Computed values

| formula | symmetry | system | theory | remark | result |
|---|---|---|---|---|---|
| electron-induced heterolytic cleavage OsOF3 → OsF3⁺ + O⁻ in the gas phase | - | - | CCSD(T)//ωB97X-D3(BJ) | not checked against measurements; some of this molecule's thresholds have a large triples correction | reaction threshold energy from thermochemistry at 0 K 13.81 eV |
| aminated monoclinic HfO2(001), with 3.8 bridging NH2 and 3.8 bridging OH per nm² | - | band of the twist of NH2 bonded to two Hf (mixed with the wag of NH2 bonded to two Hf; 4 modes per cell), 1.1 nm² cell | rev-vdW-DF2 | such values missed their lab check in r2SCAN+rVV10 | harmonic vibrational frequency (intensity-weighted average) 667 1/cm |
| a free-standing (100) film of 6 cation layers cut from antipolar orthorhombic (Pbca) ZrO2 | - | indexed on a 10.1 × 5.3 × 5.1 Å cell, with 2 NH3 taken up on each face per 27 Å² cell | one-shot HSE06 on r2SCAN+rVV10 orbitals and geometries | not checked against measurements; the lowest empty level may be a vacuum state; sensitive to the arrangement of H; the k-mesh can miss a band edge | average electron affinity (EA) of the top and bottom surfaces 0.57 eV; calculated electronic band gap (counting any surface states) 4.8 eV |
| Co(CO)3(NO) adsorbed on Ir(111)-(2×2)-O with 0.25 ML O in fcc hollows | - | coverage 0.98 per nm², reacted: split into CoC2NO3 (on Ir) and CO (on Ir and O), 1 Co-C bond opened and 1 Co-O bond formed | vdW-DF2 | not checked against measurements; other products may be lower | energy of reactive adsorption from the gas phase, negative for exothermic adsorption -1.60 eV |
| clean RuAl(110) | - | C atom (bonded to 2 H and 2 C; C-C 1.48 to 1.52 Å) of intact adsorbed Ru(EtCp)2, surface coverage 1.00 nm⁻² | PBEsol ΔSCF on r2SCAN+rVV10 geometries | not checked against measurements; partly dissociated, with a bond stretched by over 18%; at best metastable, as a reacted form is lower | core-level C 1s binding-energy shift (relative to C bonded to 2 H and 2 C in gaseous Ru(EtCp)2, after adding the adsorbate-free surface's work function) -0.54 eV |
| clean (0001) surface of ruthenium | - | bis(ethylcyclopentadienyl)ruthenium adsorbed on a full inhibitor layer of hexamethyldisilazane (bound by SiMe3(NHSiMe3) → Si2C6H18N* + ½ H2; 1.9 per nm²), surface cell area 1.57 nm² | rev-vdW-DF2//r2SCAN+rVV10 | not checked against measurements | adsorption energy for molecular (undissociated) adsorption, negative if favorable -0.63 eV |
| Ge-substituted HfO2 (monoclinic, P21/c) with a Ge cation fraction of 18.8% | - | zero external stress, random alloy modelled by one Hf26Ge6O64 SQS | r2SCAN+rVV10 | the monoclinic phase is strongly distorted | ⟨ε^S⟩, static relative permittivity 18.0; minimum principal static dielectric constant (clamped, constant strain) 15.0; intermediate principal component of the static permittivity tensor (clamped) 18.5; ε_max^S (static, largest principal value) 20.4 |
| the gas-phase dissociative electron attachment e⁻ + InH3 → InH2 + H⁻ | - | - | PBE0-D3(BJ)//ωB97X-D3(BJ) | not checked against measurements | reaction threshold energy from thermochemistry at 0 K 2.33 eV |
| amorphous WO3 slab with a surface OH density of 4.1 per nm², modeling the native oxide on tungsten | - | reaction Hf(MeCp)2Me2 → Hf(MeCp)2Me* + Me* (Hf(MeCp)2Me2 = dimethylbis(methylcyclopentadienyl)hafnium), surface cell area 1.46 nm² | rev-vdW-DF2//r2SCAN+rVV10 | not checked against measurements; one patch of a glass that a learned potential made | E(adsorbed products) − E(separated reactants) -1.18 eV |
| cyclo[C(C)CCHCHCH] adsorbed on Rh(111) | - | - | rev-vdW-DF2 | - | Bader charge on the adsorbate (net) -0.55 e; adsorption-induced work function shift Δφ for a surface area of 1.01 nm² per adsorbate -0.51 eV; maximum harmonic vibrational wavenumber of the adsorbate 3133 1/cm |
| α-quartz SiO2 | P3221 | Mg on Si's site next to Sn on Si's site, net spin 1 μB at charge -1 and 0 μB at charge -2, in a metastable form at charge -2 | DFT-HSE06 | such barriers missed their lab check, and real ones can be far lower | electron capture barrier Eb (classical, CCD, initial charge state q = -1) 0.94 eV; Marcus barrier for electron capture in charge state -1 1.66 eV |
| otherwise clean 2×1-reconstructed Si(001) with one P atom at the closest like top site that shares no bond with the site | - | reaction SiH3* → SiH2* + H* (decomposition of an adsorbed fragment; the group's H moves to a surface Si atom that is three or more bonds from its site, and its Si atom bonds to a surface Si atom that is two bonds from its site) at the two atoms of one dimer (Si-SiH3 and Si-H), 2.36 nm² supercell | rev-vdW-DF2//r2SCAN+rVV10 | r2SCAN+rVV10 missed its lab check on barriers; a bare dimer is flat rather than buckled in some state; its electronic state is in doubt | E_act 1.20 eV; reverse activation barrier Ea(rev) 1.54 eV |
| CaF2-type CoSi2 | - | complex of substitutional Al on the Co site and the Co vacancy, at the global minimum of its migration energy profile | DFT-r2SCAN | a rival form or path lies close; not checked against measurements | relaxation volume ΔV_rel 5.7 Å³ |
| a-In–Ga–Zn–O with cation ratio In:Ga:Zn = 1:1:4 | - | O atom (bonded to 2 In, 1 Ga and 1 Zn; 2.97 Å from the defect) at an O vacancy (charge +2; the missing O was bonded to 1 In and 3 Zn; nearest metals Zn at 2.0 Å, Zn at 2.3 Å, In at 2.4 Å, Zn at 2.6 Å and Zn at 3.3 Å) | DFT-r2SCAN | not checked against measurements; a learned potential made the glass; without the cell's charged background, about 0.2 eV higher per unit of positive charge; with the core hole its sign may differ | initial-state O 1s core-level shift (CLS) from the mean O binding energy in the defect-free film 0.34 eV; O 1s binding energy shift in the initial-state approximation, relative to the same atom without the defect 0.12 eV |
| polar orthorhombic (Pca21) HfO2 with Ca on 3.12% of the cation sites and compensating vacancies on 1.56% of the O sites | - | (111) film at +1% biaxial strain, one quasi-random Hf31CaO63 cell, single domain, axis 1 the long one and 3 along the polarization as counted from fluorite | r2SCAN+rVV10 | not checked against measurements | elastic tensor component C44 90 GPa; elastic tensor component C55 83 GPa; elastic tensor component C66 120 GPa |
| hydroxyl-terminated α-Al2O3(0001) at a bridging OH coverage of 15.3 nm⁻² | - | O atom (in CH3O3S; bonded to S; accepting 2 H bonds from O; one of 2 alike) of the adsorbed product of the step OH* + MeSO3H → O3SMe* + H2O, surface coverage 0.73 nm⁻² | PBEsol ΔSCF on r2SCAN+rVV10 geometries | its lab check passed, but had no case like this; the product may have lower forms | oxygen 1s ionisation energy referred to the adsorbate-free surface's vacuum level after calibration against a single measured line 536.32 eV; ΔBE(O 1s) vs. the substrate peak 1.98 eV |
| 3C-SiC | - | complex of substitutional O on the C site and substitutional P on the Si site, most favourable atomic arrangement for each defect charge | DD-r2SCAN | the pair may not be bound; not checked against measurements | lowest eigenvalue of the elastic dipole tensor in charge state +3, with the Fermi level at the VBM (positive for lattice expansion) -7.2 eV; intermediate principal value of the elastic dipole tensor (positive = expansive) for charge state +3, Fermi level at the VBM -7.2 eV; maximum principal elastic dipole, charge +3, EF − E_VBM = 0 (positive for expansion) 6.9 eV |
| interstitial H in amorphous Ga2O3 | - | 180-atom sample no. 4, Fermi level at the conduction band minimum, against ½H2 | HISS | a learned potential made the glass; not checked against measurements | defect formation energy at the lowest-energy site, q = +1 0.12 eV; E_form at the most stable site (q = -1, hydride only for q = -1) -0.57 eV |
| amorphous Si3N4 with 4.3 NH2 and 4.3 NH per nm², carrying the product of Mo(C6H6)2 → Mo(C6H6)* + C6H6 | - | reaction Mo(C6H6)* + H2 → MoH(C6H6·H)*, 1.16 nm² supercell, gas pressure 10 Pa | transition-state theory on rev-vdW-DF2//r2SCAN+rVV10 | not checked against measurements; a lower path may exist; its edge-sharing tetrahedra may be unusually reactive; its electronic state is in doubt; one patch of a glass that a learned potential made; the precursor's own reaction is doubtful; the slab has a lower form; with estimated vibrations | common logarithm of the rate coefficient for the reverse process (per second) at 250 °C 10.2 |
| aluminum amidinate Al(iPr-amd)Cl2 on the CoAl (110) surface terminated by aluminum and cobalt | - | iPr-amd: N,N'-diisopropylacetamidinate | rev-vdW-DF2 | the program warned about an electronic state | nearest-neighbour Al_ads–Co_surf distance 2.31 Å; shortest adsorbate-surface Al-Al bond length 2.72 Å; nearest-neighbour N_ads–Al_surf distance 2.16 Å; nearest-neighbour N_ads–Co_surf distance 2.06 Å; nearest-neighbour H_ads–Co_surf distance 1.83 Å; nearest-neighbour Cl_ads–Co_surf distance 2.43 Å |
| am-In2O3 | - | O atom (bonded to 4 In at 2.06 to 2.37 Å), defect-free, melt-quenched sample 3 | DFT-r2SCAN | such values missed their lab check; a learned potential made the glass; the sign means little, as η is near 1 | ¹⁷O QCC (C_Q) 3.15 MHz; EFG asymmetry parameter η 0.96 |
| amorphous In-Ga-Zn oxide (In:Ga:Zn = 10:1:1) | - | In atom (bonded to 5 O; to 6 O without the defect; 3.40 Å from the defect) at interstitial H (charge -1; as a hydroxyl; nearest metals In at 2.6 Å, In at 2.6 Å, In at 2.6 Å, In at 2.7 Å and In at 3.4 Å) | LAK on r2SCAN geometries | such values missed their lab check, which had only other elements; a learned potential made the glass; it may ionize in a larger cell; metals trap two of the electrons, and in HSE06 such forms are almost never as stable as charge +1 | C_Q(¹¹⁵In) -140 MHz |
| gas-phase reaction Hf(CH3O)(MeCp)2(CH3) + SiH3OH → Hf(OSiH3)(CH3O)(MeCp)2 + CH4 | - | second reactant: a molecular model of a lone silanol, in its smallest model; surface modeled: silica | transition-state theory with Eckart tunneling on ωB97M-V//ωB97X-D3(BJ) | not checked against measurements | log10 of the ratio of reaction rate to collision rate at 100 °C in the high-pressure limit -11.0; log10 of the ratio of reaction rate to collision rate at 200 °C in the high-pressure limit -10.3; log10 of the ratio of reaction rate to collision rate at 300 °C in the high-pressure limit -9.8; log10 of the ratio of reaction rate to collision rate at 400 °C in the high-pressure limit -9.4 |
| amorphous InGaZnO4 | - | Zn atom (bonded to 4 O; 3.76 Å from the defect) at an O vacancy holding two H (charge +2; as one H on metal and a hydroxyl; the missing O was bonded to 1 Ga and 3 Zn; nearest metals Zn at 1.8 Å, Zn at 1.9 Å, Zn at 2.7 Å, Ga at 3.1 Å and In at 3.4 Å) | DFT-r2SCAN | not checked against measurements; a learned potential made the glass; without the cell's charged background, about 0.2 eV higher per unit of positive charge; with the core hole its sign may differ | initial-state Zn 1s core-level shift (CLS) from the mean Zn binding energy in the defect-free film 0.51 eV; Zn 1s binding energy shift in the initial-state approximation, relative to the same atom without the defect 0.07 eV |
| SrZn5 | Pnma | r2SCAN-relaxed structure, b < c < a | LAK + Boltzmann transport with a constant relaxation time | the same calculation in r2SCAN missed its lab check on Hall coefficients for a constant mean free path; a component's sign depends on the scattering that is assumed | ordinary Hall coefficient R0 at 295 K in a weak field parallel to a (negative for electron-like carriers) 1.17 ×10⁻¹⁰ m³/C; ordinary low-field Hall coefficient RH for B ∥ b at 295 K (negative for electrons) -0.010 ×10⁻¹⁰ m³/C; 295 K low-field ordinary Hall coefficient (B along c, electrons negative, holes positive) -0.199 ×10⁻¹⁰ m³/C; direction-averaged ordinary low-field Hall coefficient RH at 295 K (negative for electrons) 0.319 ×10⁻¹⁰ m³/C |
| the gas-phase reaction In(tBu)3 → In(tBu)2 + tBu | - | - | ωB97M-V//PBE0-D3(BJ) | not checked against measurements | enthalpy of bond dissociation at 298 K 207.5 kJ/mol; Gibbs free energy change of the reaction at 298 K and 1 bar 144 kJ/mol; Gibbs free energy change of the reaction at 500 K and 1 bar 100 kJ/mol; Gibbs free energy change of the reaction at 700 K and 1 bar 56 kJ/mol |
| Re(0001) with 1.0 F per nm² on its terrace | - | etch step *ReF3 + *F → ReF4(g) (the Re is an adatom, and takes F from the terrace), 1.05 nm² cell | rev-vdW-DF2//r2SCAN+rVV10 | not checked against measurements; a higher saddle may lie on the way | E_act 0.75 eV; ETS − E_products(ads) 0.27 eV |
| MoBr4 | C2/m | - | rev-vdW-DF2 | open d shells are described poorly without a U | ω_max (no LO–TO splitting) 287 1/cm; zero-point energy 0.026 eV/atom; vibrational entropy S_vib(298 K), per mol f.u. 198.2 J/(mol K) |
| bare Mo(110) | - | O atom (in CH3OS; bonded to S, and to Mo of the surface) of reacted MeSO3H (split into CH3OS (on Mo), O (on Mo) and OH (on Mo)), coverage 0.89 per nm² | PBEsol ΔSCF on r2SCAN+rVV10 geometries | not checked against measurements; other products may be lower | core-level O 1s binding-energy shift (relative to O bonded to S in gaseous MeSO3H, after adding the adsorbate-free surface's work function) -3.07 eV |
| polar orthorhombic (Pca21) ZrO2 with Ce on 12.5% of the cation sites | - | single-domain (111) epitaxial film at -2% in-plane biaxial strain, single Zr28Ce4O64 SQS, 1 ∥ long axis, 3 ∥ polarization defined relative to the fluorite phase | r2SCAN+rVV10 | - | clamped-ion piezoelectric coefficient e33 0.66 C m⁻²; piezoelectric tensor component e33, internal-displacement contribution -3.08 C m⁻²; clamped-ion elastic constant C33 435 GPa |
| HfZrO4 | Pc | H interstitial, polar orthorhombic phase, Hf and Zr in alternate (001) planes, charge 0, spin 1/2, about C1 symmetry, nucleus: Zr with 7 O at 2.10 to 2.29 Å and 1 H at 2.56 Å, with the most spin | r2SCAN on HSE06 geometries | not checked against measurements; this charge is never the stable one | CQ(⁹¹Zr) 27.0 MHz |
| hexagonal GaN | - | complex of substitutional Al on the Ga site and a H interstitial, most favourable atomic arrangement for each defect charge | DFT-r2SCAN | not checked against measurements | (+/−) level relative to the valence band maximum 2.16 eV; pressure derivative of the (+1/-1) level position above the valence-band maximum -11 meV/GPa; pressure derivative of the (+1/-1) level depth below the conduction-band minimum 47 meV/GPa |